Calculated properties

Calculations on the reaction N2O* → NO* + N* on Ru(0001) precovered with 1.3 DMBD per nm² (1.59 nm² cell, dmbd: 2,3-dimethylbutadiene) with rev-vdW-DF2 yield a d(N–N) at the saddle point for the bond being cleaved of 1.65 Å, a magnitude of the TS imaginary frequency with the slab atoms held fixed of 331 cm-1, a net Bader charge of the adsorbate at the transition state of -1.28 e and a ZPE(TS) − ZPE(reactant state) of -0.02 eV. Calculations on the reaction N2* → 2 N* on Rh(211) precovered with 9.4 NH per nm² (1.07 nm² cell) with rev-vdW-DF2 (remark: the barrier may be too high, as the path starts above the reactants' lowest state; the layer rearranges into a higher form than its reference, and a lower one may exist) yield a d(N–N) at the saddle point for the bond being cleaved of 1.96 Å, a magnitude of the TS imaginary frequency with the slab atoms held fixed of 258 cm-1, a net Bader charge of the adsorbate at the transition state of -1.10 e and a ZPE(TS) − ZPE(reactant state) of -0.04 eV. Calculations on the breakup of surface-bound (CH3)2NNH2 into adsorbed N(CH3)2 and NH2 fragments on the (110) face of molybdenum already carrying 3.6 PF3 per square nanometer (1.12 nm² cell) with rev-vdW-DF2 yield a d(N–N) at the saddle point for the bond being cleaved of 1.91 Å, a magnitude of the TS imaginary frequency with the slab atoms held fixed of 497 cm-1, a net Bader charge of the adsorbate at the transition state of -0.12 e and a ZPE(TS) − ZPE(reactant state) of -0.12 eV.